DFT results

According to PBEsol molecular dynamics, one impact of a neutral 25 eV Kr atom on Si(100)-2×1 fully covered by Cl-Si-Si-Cl dimers (incident along the surface normal, aim point 0.1 Å from the topmost Si, trajectory 0.75 Å from Cl (1.9 Å above the top) and 0.10 Å from a top Si, T = 0 K) (remark: not checked against measurements; one trajectory, not a mean) has a greatest depth of the Kr (below the host's highest atom, negative above it) of -0.15 Å and a greatest recoil energy of any of the slab's atoms of 13.84 eV.